Computed values

- Sr8O7(O2) (#123): r²SCAN theoretical density 4.92 g/cm3, decomposition energy (negative if stable) 23 meV per atom, E_coh 5.15 eV/atom
- K2MgSn (#194): r²SCAN theoretical density 2.52 g/cm3, decomposition energy (negative if stable) 13 meV per atom, E_coh 1.90 eV/atom
- CrSnNbO6 (#102): r²SCAN theoretical density 5.89 g/cm3, decomposition energy (negative if stable) 31 meV per atom, E_coh 5.76 eV/atom
- rock-salt scandium(III) nitride (#225): r²SCAN theoretical density 4.30 g/cm3, decomposition energy (negative if stable) -280 meV per atom, E_coh 6.59 eV/atom [expt.: density = 4.21 g/cm³ (cubic, theoretical (fully dense) density), cohesive energy = 6.7 eV per atom (rock-salt)]
- BiVO4 (I41/acd): GGA-PBEsol theoretical density 6.40 g/cm3, decomposition energy (negative if stable) 27 meV per atom [expt.: BiVO4 (pucherite, Pbcn): density = 6.57 g/cm³ (calculated from X-ray cell)]
- PbNi3O4 (P4/nmm): r²SCAN+U theoretical density 7.10 g/cm3, decomposition energy (negative if stable) 128 meV per atom
- Rb31BaLaTi7O32 (#1): r²SCANh theoretical density 4.00 g/cm3
- Ta2NiOs2Rh (#51): GGA-PBEsol theoretical density 17.42 g/cm3, decomposition energy (negative if stable) 47 meV per atom, N(E_F) 0.48 per eV per atom
- In2SiS3 (P-1): r²SCAN+rVV10 theoretical density 3.91 g/cm3, decomposition energy (negative if stable) 90 meV per atom, E_coh 3.79 eV/atom
- nickel(IV) oxide (#58): r²SCAN theoretical density 5.87 g/cm3, decomposition energy (negative if stable) 112 meV per atom, E_coh 4.20 eV/atom
- TiFeCo2 (#123), nonmagnetic calculation: r²SCAN theoretical density 8.25 g/cm3, E_coh 4.58 eV/atom, N(E_F) 1.357 per eV per atom
- BaLaSe2 (R-3m): r²SCAN theoretical density 5.65 g/cm3, decomposition energy (negative if stable) 31 meV per atom, E_coh 5.05 eV/atom, N(E_F) 0.45 per eV per atom
- scandium sesquiselenide (#166): r²SCAN+rVV10 theoretical density 4.50 g/cm3, decomposition energy (negative if stable) 68 meV per atom, E_coh 5.21 eV/atom [expt.: Sc2Se3 (Fddd): cohesive energy = 4.91 eV per atom (heats of formation); Sc2Se3 (Sc2S3 type, orthorhombic, Fddd): density = 4.55 g/cm³ (298 K)]
- dimolybdenum nitride (#194): r²SCAN theoretical density 9.48 g/cm3, decomposition energy (negative if stable) 19 meV per atom, E_coh 5.69 eV/atom, N(E_F) 0.80 per eV per atom [expt.: Mo2N (cubic, Fm-3m): density = 9.46 g/cm³ (298 K)]
- CrZr15O7N17 (#1): r²SCAN theoretical density 5.69 g/cm3, decomposition energy (negative if stable) 64 meV per atom, E_coh 6.94 eV/atom
- Zr2SiTeSe (#129): r²SCAN theoretical density 6.43 g/cm3, decomposition energy (negative if stable) 53 meV per atom, E_coh 5.30 eV/atom, N(E_F) 0.47 per eV per atom
- AcThRh2 (#59): r²SCAN theoretical density 11.23 g/cm3, E_coh 5.93 eV/atom, N(E_F) 0.577 per eV per atom
- Zr3Ni2Si3 (#62): r²SCAN theoretical density 5.95 g/cm3, decomposition energy (negative if stable) 181 meV per atom, E_coh 5.82 eV/atom, N(E_F) 0.43 per eV per atom
- InAl2AsP2 (#36): r²SCAN+rVV10 theoretical density 3.73 g/cm3, decomposition energy (negative if stable) 29 meV per atom, E_coh 3.96 eV/atom
- Ag2Si2O5 (Ccc2): r²SCAN theoretical density 4.48 g/cm3, decomposition energy (negative if stable) 68 meV per atom, E_coh 5.25 eV/atom
- Y4AlSe3 (#221): r²SCAN theoretical density 5.19 g/cm3, decomposition energy (negative if stable) 18 meV per atom, E_coh 5.09 eV/atom, N(E_F) 0.30 per eV per atom
- Ti4Ge2N3 (#164): r²SCAN theoretical density 5.94 g/cm3, decomposition energy (negative if stable) 87 meV per atom, E_coh 5.90 eV/atom, N(E_F) 0.32 per eV per atom
- CsCa2SmCu8Si6As2 (P4/mmm): r²SCAN theoretical density 5.49 g/cm3, decomposition energy (negative if stable) 79 meV per atom, N(E_F) 0.35 per eV per atom
- NaCuMgTe2 (P3m1): r²SCAN theoretical density 4.47 g/cm3, decomposition energy (negative if stable) 24 meV per atom, E_coh 3.02 eV/atom